First-principles data

Compound & Case & Theory & Remark & VBM relative to the wurtzite film's VBM (anion-aligned) [eV] & Conduction-band edge referenced to that of the wurtzite film, with anion-site alignment [eV] \\
\hline
layered hexagonal AlN with Zr donors on 6.25% of the cation sublattice and compensating metal-site vacancies on 2.08% of it, flat layers imposed & epitaxial constraint: wurtzite-phase (0001), biaxial strain +3%, single quasirandom configuration, Al$_{44}$Zr$_3$N$_{48}$ & HSE06 on r2SCAN+rVV10 geometries & not checked against measurements & 0.17 & 0.14 \\
layered hexagonal AlN with Hf donors on 6.25% of the cation sublattice and compensating metal-site vacancies on 2.08% of it, flat layers imposed & epitaxial constraint: wurtzite-phase (0001), biaxial strain +3%, single quasirandom configuration, Al$_{44}$Hf$_3$N$_{48}$ & HSE06 on r2SCAN+rVV10 geometries & not checked against measurements & 0.15 & 0.42 \\
layered hexagonal (held flat) AlN with Mg on 8.33% of the cation sites and Ti on 8.33% of the cation sites & clamped to the wurtzite phase's (0001) plane at -1% biaxial strain, one quasi-random Al40Mg4Ti4N48 cell & HSE06 on r2SCAN+rVV10 geometries & not checked against measurements & 1.26 & 0.24 \\